DFT results

1. Rh in Fm-3m, cleavage through a sheet of Hf on Rh sites in the (111) plane, 4.0 Hf per nm² or 1 per 4 primitive cells of the plane, neutral cell, cut between atomic planes 2.19 Å apart: RPBE on rescaled r²SCAN geometries (remark: not checked against measurements; may be of another magnetic state) change in rigid work of separation per Hf atom relative to the pure crystal 0.21 eV, critical stress σ<sub>c</sub> for rigid cleavage, estimated at the r²SCAN peak-stress opening 28.9 GPa, relative change in maximum cleavage stress with respect to the pristine crystal, estimated at the separation where the r²SCAN traction peaks -2.9 %